Computed values

Task: estimate the harmonic transition-state theory on r2SCAN+rVV10//rev-vdW-DF2 result for Ru(acac)3* → Ru(acac)2* + acac* on Si-precovered Ru(0001) (12.6 Si/nm²) (1.59 nm² cell, acac: acetylacetonate) (remark: the same calculation in rev-vdW-DF2 missed its lab check on clean surfaces' barriers; the layer has a lower arrangement that the search missed; the search may have missed a lower arrangement of the layer; the path may rise further; only an estimate, as no saddle converged; may be too fast, as any rise to the separated fragments isn't counted).
Answer: log10 of the reactive sticking probability at 300 °C -5.0

Task: estimate the harmonic transition-state theory on RPBE//rev-vdW-DF2 result for the reaction Ir(C2H4)2(acac)* → Ir(C2H4)2* + acac* on Ir(111) precovered with 5.0 C2H5 per nm² (1.61 nm² cell, acac: acetylacetonate) (remark: the barrier may be too high, as the path starts above the reactants' lowest state; DFT didn't follow the whole path; may be too fast, as any rise to the separated fragments isn't counted).
Answer: log10 of the reactive sticking probability at 300 °C, assuming no blocking by the layer -57.0

Q: What does harmonic transition-state theory on RPBE//rev-vdW-DF2 give for the reaction Rh(hfac)(CO)2* → Rh(CO)2* + hfac* on Rh(111) precovered with 15.9 Zn per nm² (1.57 nm² cell, hfac: hexafluoroacetylacetonate) (remark: may be too fast, as any rise to the separated fragments isn't counted)?
A: The log10 of the reactive sticking probability at 300 °C is -20.7.

Task: estimate the harmonic transition-state theory on rev-vdW-DF2 result for dissociation of adsorbed AlH(CH3)2 into Al(CH3)2* and H* on Al-terminated Al3Ta(110) bearing 8.6 CH3 per nm² (1.4 nm² cell) (remark: this method missed its lab check on clean surfaces' barriers; the layer has a lower arrangement that the search missed; the layer rearranges into a higher form than its reference, and a lower one may exist).
Answer: log10 of the reactive sticking probability at 300 °C, assuming no blocking by the layer -15.1

Task: estimate the harmonic transition-state theory on rev-vdW-DF2 result for the dissociation of adsorbed (CH3)3CNH2 into adsorbed (CH3)3CNH and H on Mo(110) at an EtCp precoverage of 2.3 nm⁻² (1.75 nm² cell) (remark: this method missed its lab check on clean surfaces' barriers; any barrier to entering the layer is left out; may be too fast, as any rise to the separated fragments isn't counted).
Answer: log10 of the reactive sticking probability at 300 °C, assuming no blocking by the layer -4.3

Q: What does harmonic transition-state theory on r2SCAN+rVV10//rev-vdW-DF2 give for the reaction Si2H6* → SiH3SiH2* + H* on Si-terminated tetragonal WSi2(112) precovered with 8.0 Cl per nm² (1.24 nm² cell) (remark: the same calculation in rev-vdW-DF2 missed its lab check on clean surfaces' barriers; the layer has a lower arrangement that the search missed; the saddle has no imaginary mode on a rigid slab; the surface itself rearranges; may include a further rebuilding of the surface; any barrier to entering the layer is left out)?
A: The log10 of the reactive sticking probability at 300 °C, assuming no blocking by the layer is -6.6.

Q: What does harmonic transition-state theory on r2SCAN+rVV10//rev-vdW-DF2 give for the reaction Al(iPr-amd)Cl2* → Al(iPr-amd)Cl* + Cl* on Al-terminated θ-CuAl2(001) (iPr-amd: N,N'-diisopropylacetamidinate) (remark: the same calculation in rev-vdW-DF2 missed its lab check on barriers)?
A: The log10 of the reactive sticking probability at 300 °C is 0.0.

Q: What does harmonic transition-state theory on optB88-vdW//rev-vdW-DF2 give for the reaction Si3H8* → SiH3SiHSiH3* + H* on Ni/Si-terminated NiSi(111) precovered with 1.9 acac per nm² (1.54 nm² cell, acac: acetylacetonate) (remark: the same calculation in rev-vdW-DF2 missed its lab check on clean surfaces' barriers; any barrier to entering the layer is left out)?
A: The log10 of the reactive sticking probability at 300 °C, assuming no blocking by the layer is -0.1.